Computed values

CH2N adsorbed on Si-terminated ZrSi2(021) (axes c < a < b)
functional: RPBE//rev-vdW-DF2
remark: the same calculation in rev-vdW-DF2 missed its lab check
formation energy referenced to gas-phase CH4, NH3 and H2: 1.50 eV

gas-phase dissociative electron attachment e⁻ + c-C3F6O → C3F5O (SMILES FC(F)(F)[C]1OC1(F)F) + F⁻, parent molecule: hexafluoropropylene oxide
functional: ωB97M-V//ωB97X-D3(BJ)
remark: not checked against measurements
thermochemical threshold E_th(0 K): 1.75 eV

O⁻ production by DEA to gas-phase SeOBr2 with SeBr2 as the neutral fragment
functional: ωB97M-V//ωB97X-D3(BJ)
remark: not checked against measurements
thermochemical threshold E_th(0 K): 1.91 eV

amorphous InGaZnO4 quenched at 270 K/ps, In atom (bonded to 6 O; 3.97 Å from the defect) at an O vacancy (charge 0; the missing O was bonded to 1 In, 1 Ga and 2 Zn; nearest metals Zn at 1.7 Å, Zn at 1.7 Å, Ga at 1.7 Å, In at 2.4 Å and In at 3.4 Å)
functional: LAK on r²SCAN geometries
remark: such values missed their lab check, which had only other elements; a learned potential made the glass; includes a lasting rearrangement of the glass
¹¹⁵In nuclear quadrupole coupling constant (C_Q): -144 MHz

clean Si(100)-p(2×2) surface with asymmetric dimers, Si atom (in C6H16NSi; bonded to 2 H and N, and to Si of the surface) of reacted SiH3(NiPr2) (split into C6H16NSi (on Si) and H (on Si)), surface coverage 0.85 nm⁻²
functional: PBEsol ΔSCF on r²SCAN+rVV10 geometries
remark: its lab check passed, but had no case like this; other products may be lower
Si 2p3/2 core-level binding energy (CLBE, from the surface's pre-adsorption vacuum level, aligned to one measured peak): 105.96 eV
E_B(Si 2p3/2) − E_B(substrate Si 2p3/2): 1.62 eV

gaseous bis(pentamethylcyclopentadienyl)strontium (Sr(C5Me5)2), Sr atom (bonded to 10 C), isolated molecule
functional: RPBE ΔSCF on r²SCAN+rVV10 geometries
remark: its lab check passed, but lacked some of these elements
core-level Sr 3d5/2 binding-energy shift (relative to Sr bonded to 10 C in gaseous SrCp2): -0.91 eV

the gas-phase reaction Hdmap → CH3NCH2CH(CH3)OH + CH3, Hdmap: 1-dimethylamino-2-propanol
functional: a collision-limit estimate on PBE0-D3(BJ) with Lindemann falloff
remark: not checked against measurements
upper bound on the rate constant as log10(k/s⁻¹), 300 °C, 100 Pa N2: -8.9

diffusion of the pair of substitutional O and a vacancy on N sites along the Σ3 (111)[1-10] symmetric tilt grain boundary in rock-salt TiN
functional: r2SCAN meta-GGA
remark: not checked against measurements
point-defect segregation energy from bulk TiN (negative if exothermic): -0.22 eV